DFT results

GGA-PBE predicts that Ge$_{3}$C$_{2}$ in Cm (-0.75% isotropic strain within the (001) plane) has a density of states within about 0.2 eV of the Fermi level of 0.228 states/eV per atom, an energy relative to the unstrained cell of 0.969 meV/atom and a mean in-plane stress, positive in tension of -1.157 GPa.